DFT results

## Zn6InGa12 (R-3m)
DFT-r2SCAN results
interband ε$_{2}$ at 0.5 eV: 273
interband ε$_{2}$ at 0.75 eV: 145
interband ε$_{2}$ at 1 eV: 97
interband ε$_{2}$ at 1.25 eV: 65
interband ε$_{2}$ at 1.5 eV: 43
interband ε$_{2}$ at 2 eV: 21